Computed values

According to r²SCAN+rVV10, the (105) tetragonal BaZnBiAs surface (space group #139) has a surface formation energy of 0.6 J/m^2. According to r²SCAN, the (100) surface of CuCdAlTe3 (space group Cm) (remark: may be polar) has a surface formation energy of 0.4 J/m^2. At the r²SCAN+rVV10 level, the (011) surface of SrLaMgTaO6 (space group Pc) shows a surface formation energy of 1.7 J/m^2. According to r²SCAN, the (101) surface of CuCdGaS3 (space group C2221) has a surface formation energy of 0.5 J/m^2. According to r²SCAN, the (411) cubic Sc4Te3 surface (space group #220) has a surface formation energy of 0.8 J/m^2. At the r²SCAN level, the (0001) surface of Fe3GaC (space group Pm-3m) shows a surface formation energy of 2.2 J/m^2. At the r²SCAN+rVV10 level, a (221) slab of wallisite (TlPbCuAs2S5) (remark: perhaps lowered by a distortion) shows a surface formation energy of 0.4 J/m^2. At the r²SCAN level, the (20-21) hexagonal LaPtIn surface (space group #189) shows a surface formation energy of 1.0 J/m^2. At the GGA-PBEsol level, the (021) monoclinic Hf6N5 surface (space group #12) shows a surface formation energy of 2.3 J/m^2. At the r²SCAN+rVV10 level, the (103) tetragonal SrRh2Sb2 surface (space group #129) shows a surface formation energy of 1.0 J/m^2. According to r²SCAN, the (110) orthorhombic Ti5Os surface (space group #65) has a surface formation energy of 2.2 J/m^2. According to r²SCAN, the (110) surface of La3ScO6 (space group Ia-3) has a surface formation energy of 0.8 J/m^2. At the r²SCAN level, the (110) cubic CaNi2Al surface (space group #225) (non-spin-polarized) shows a surface formation energy of 0.6 J/m^2. At the r²SCAN level, the (001) monoclinic Zr4N3 surface (space group #12) shows a surface formation energy of 2.0 J/m^2. According to r²SCAN, the (311) surface of Fe6Ga2B (space group Fm-3m) has a surface formation energy of 1.8 J/m^2. At the r²SCAN level, the (10-12) hexagonal CaHg2 surface (space group #191) shows a surface formation energy of 0.7 J/m^2. According to r²SCAN, the (10-12) trigonal Bi4MgTe7 surface (space group #164) has a surface formation energy of 0.3 J/m^2. According to r²SCAN, the (10-12) hexagonal Hf2SnP surface (space group #194) has a surface formation energy of 1.4 J/m^2. According to r²SCAN, the (2-1-11) surface of La3Zn3Ge2SbO14 (space group P3) has a surface formation energy of 1.1 J/m^2. At the r²SCAN level, the (100) orthorhombic Sr3Zr2O7 surface (space group #63) shows a surface formation energy of 0.9 J/m^2. At the r²SCAN level, the (012) MnP-type PdSi surface (space group #62) shows a surface formation energy of 1.2 J/m^2. According to r²SCAN, the (0001) trigonal Bi2Ge2Se5 surface (space group #164) has a surface formation energy of 0.0 J/m^2. At the r²SCAN level, the (102) orthorhombic Er3TlS surface (space group #62) shows a surface formation energy of 1.1 J/m^2. According to r²SCAN, the (001) tetragonal Hf4RhHg surface (space group #123) has a surface formation energy of 1.5 J/m^2. At the r²SCAN level, the (110) monoclinic Hf2Se3 surface (space group #9) shows a surface formation energy of 0.7 J/m^2. At the r²SCAN level, the (110) L21 Co2MnAl surface shows a surface formation energy of 2.4 J/m^2. According to r²SCAN, the (102) tetragonal TiIr3Al2 surface (space group #123) has a surface formation energy of 2.5 J/m^2. According to r²SCAN, the (11-20) rhombohedral ZnGaPS surface (space group #160) has a surface formation energy of 0.7 J/m^2. According to r²SCAN, the (001) monoclinic Ag2B2SeS3 surface (space group #5) has a surface formation energy of 0.3 J/m^2. According to r²SCAN, the (102) orthorhombic In8SiO14 surface (space group #26) has a surface formation energy of 0.8 J/m^2. At the r²SCAN level, the (010) monoclinic Cs4RuO5 surface (space group #5) shows a surface formation energy of 0.3 J/m^2. At the r²SCAN level, the (011) surface of Nb2NiSi2 (space group Immm) (no spin) shows a surface formation energy of 2.5 J/m^2.